Calculated properties

formula, functional, remark, energy of the proposed path's top relative to the gas-phase reactant [eV]
N2O(ads) → N2(ads) + O(ads) on the Mo(110) surface, r2SCAN+rVV10//rev-vdW-DF2, "the same calculation in rev-vdW-DF2 missed its lab check; it probably has a faster way to split; no saddle, as the path falls straight to the products; a reactant or product has no intact minimum", -3.25